formula; symmetry; case; functional; remark; result
L12 SnPd3; -; substitutional Bi on the Pd site, 1 in 24; DFT (r2SCAN); -; computed HOMO-LUMO gap 0.000 eV
cesium hexabromouranate(IV); Fm-3m; (111) surface, 19.1 Å film; PBEsol+SOC; doubtful; WF 4.04 eV
intermetallic SrAgAl6; P4/mmm; -; vdW-DF2; -; density of electronic states g(E) within roughly 0.4 eV on either side of the Fermi level 0.272 states/eV per atom
YSc3Cu4; P4/mmm; Nb substituting for Sc (site 3 of 3), 1 in 12; r²SCAN+SOC; doubtful: the average over energy may be far from the value at the Fermi level itself, and can even change the other way; density of electronic states g(E) within roughly 0.4 eV on either side of the Fermi level 0.717 states/eV per atom
hafnium tin oxide HfSn3O8; Immm; neutral Sn vacancy (site 1 of 2), 24-atom cell; DFT (r2SCAN); -; "total magnetic moment per cell 4 μ_B; largest atomic spin magnetic moment 0.693 μ_B"
niobium iron arsenide Nb6FeAs2; P-62m; (10-10) surface, 18.3 Å film; r²SCAN+rVV10; -; E_surf 2.06 J m-2
(10-10) intermetallic Mg3Ir2PdIn3 surface; P-62m; 13.3 Å film; hybrid DFT (HSE06); -; density of electronic states g(E) within roughly 0.2 eV on either side of the Fermi level 0.342 states/eV per atom
manganese selenide; P4/nmm; substitutional Bi on the Se site, 1 in 16; SOGGA; doubtful; "total magnetic moment per cell 0.341 μ_B; largest atomic spin magnetic moment 3.852 μ_B"
lanthanum thallium sulfide LaTl5S4; C2/m; (100) surface, 16.6 Å film; GW (G0W0 from PBEsol); -; computed E_g 2.00 eV
intermetallic Au6Ag2Zn3; C2/m; -; DFT (PBEsol); -; ΔH_f -0.14 eV atom⁻¹
Ta2Mo5; I4/mmm; -; PET-MAD-S 1.6 (machine-learned potential); -; ΔH_f -0.13 eV atom⁻¹
cobalt gallium germanide Co3Ga2Ge2; Immm; substitutional Rh on the Co site (8-fold site), 6.67% Rh; hybrid DFT (HSE06); -; density of electronic states g(E) within roughly 0.4 eV on either side of the Fermi level 0.297 states/eV per atom
hafnium tantalum nitride HfTaN2; P-3m1; substitutional Sn on the Hf site, 1 in 9; hybrid DFT (HSE06); -; substitutional energy 4.12 eV
silver gold gallium selenide AgAuGa2Se4; I-4; substitutional Na on the Ag site, 1 in 5; r²SCAN+D3(BJ); -; "computed largest energy gap near the Fermi level 0.529 eV; computed HOMO-LUMO gap 0.529 eV"
intermetallic CoPtNi2Al4; I4/mmm; neutral Al vacancy, 32-atom cell; DFT (r2SCAN); -; "mean outward relaxation of the nearest neighbours around the defect 0.007 angstrom; largest host-atom relaxation distance 0.100 angstrom"
(11-20) InB2P2As surface; P3m1; 3.5 Å film; DFT (r2SCAN); -; E_vac − E_VBM 5.69 eV